formula & symmetry & case & functional & remark & result & measured \\
\hline
nickel tungstate & P2$_{1}$/c, monoclinic & (001) surface plane, 10.0 Å film & PBEsol & - & CBM depth below vacuum 5.68 eV & - \\
Sn2HfF8 & C2/m & sheet, 2 layers & WC & doubtful & hole effective mass (harmonic mean over directions) 1.984 m₀ & - \\
Ba$_{2}$ZnBi$_{2}$ & Cmc2$_{1}$, orthorhombic & - & vdW-DF3-opt2 & doubtful: the k-points may have missed a band edge, or a crossing of bands & calculated HOMO-LUMO gap 0.101 eV & - \\
BaPdRhCd & Pmn21 & - & PET-OMat-S (machine-learned potential) & doubtful: the cell and its end members may not have kept one structure & enthalpy of mixing ΔH$_{mix}$ from the Pmmn end members BaPd$_{2}$Cd and BaRh$_{2}$Cd 31.49 meV atom⁻¹ & - \\
Fe$_{2}$Co$_{4}$CGe$_{2}$ & - & (101) surface slab, about 12 Å thick ({111} on the underlying cubic axes), with Pt for the outermost Co & HSE06 & - & mean density of states in a window of roughly ±0.2 eV centred on E$_{F}$ 0.278 states/eV per atom; degree of spin polarisation around E$_{F}$ 9.27 %; largest atomic spin magnetic moment 2.757 μ_B & - \\
In$_{3}$S$_{4}$ & I4$_{1}$/amd, tetragonal & cadmium on the indium site (Cd$_{In}$) (6-fold site), 1 in 12 & PBEsol+D3(BJ) & doubtful: it includes the strain energy of another functional's geometry & energy of substitution -0.48 eV & - \\
Fe$_{3}$Co$_{3}$PdNi$_{9}$ & Pm, monoclinic & neutral iron-on-nickel antisite (Fe$_{Ni}$) (site 6 of 9), 32-atom cell & r2SCAN & - & average outward relaxation of the first-neighbor shell around the defect 0.014 Å; maximum host-atom displacement Δr$_{max}$ 0.066 Å & - \\
Sn$_{3}$Ge$_{3}$Si$_{8}$ & R3m, rhombohedral & neutral tin vacancy (V$_{Sn}$) (site 1 of 3), 42-atom cell & r2SCAN & doubtful: a label or description may not fit the structure that was computed & average outward relaxation of the first-neighbor shell around the defect -0.767 Å & - \\
SrHf3N4 & P63/mmc & P substituting for N (6-fold site), 1 in 24 & HSE06 & - & mean density of states in a window of roughly ±0.4 eV centred on E$_{F}$ 0.199 states/eV per atom & - \\
Co4Zn & I4/m & (100) surface, 8.3 Å film & r2SCAN & - & mean density of states in a window of roughly ±0.2 eV centred on E$_{F}$ 0.692 states/eV per atom; degree of spin polarisation around E$_{F}$ -65.46 %; largest atomic spin magnetic moment 2.095 μ_B & - \\
NbPt$_{2}$ & Immm, orthorhombic & (110) surface plane, 4.6 Å film & r2SCAN & - & surface energy σ 1.86 J m⁻² & - \\
Sc$_{3}$Co$_{2}$Pd & P4/mmm, tetragonal & (110) surface plane, 6.7 Å film & r2SCAN & - & net spin moment 0.14 μ_B/atom & - \\
half-Heusler TiPtGe & - & bromine on the germanium site (Br$_{Ge}$), 1 in 8 & PBEsol & doubtful: the moment doesn't fit the electron count, so bands are partly filled on this k-mesh & total spin magnetic moment of the cell 0.541 μ_B; largest atomic spin magnetic moment 0.074 μ_B & - \\
Mo4S5Se2Te & Pm & sheet, 1 layer & HSE06+D3 & - & calculated band-gap energy 2.15 eV & - \\
NbRu$_{3}$ & I4/mmm, tetragonal & (100) surface plane, 3.8 Å film & HSE06 & - & calculated band-gap energy 0.00 eV & bulk NbRu3 (phase not stated): band gap = 0 eV (a metal, no gap) \\
cubic rhenium trioxide & Pm-3m, cubic & arsenic on the oxygen site (As$_{O}$), 1 in 24 & HSEsol & - & mean density of states in a window of roughly ±0.4 eV centred on E$_{F}$ 0.209 states/eV per atom & - \\